Y6O3N2 [C2/m] by DFT-PBEsol -> volume per atom 15.3 Å^3/atom